1. p(2×1)-O/Mo(110) (0.5 ML, threefold hollow), surface Mo atom (bonded to H, O and 10 Mo; 1.1 Å below the adsorbate-free surface's top heavy atom) beside the adsorbed product of the step NH3 → NH2* + H* (NH3 dissociates at a bond to H), coverage = 0.89/nm2: r²SCAN+rVV10 (remark: the product may have lower forms) molybdenum–hydrogen bond length 1.87 Å, molybdenum–oxygen bond length 2.04 Å, min. Mo-Mo bond distance 2.64 Å, largest bonded Mo–Mo distance 3.21 Å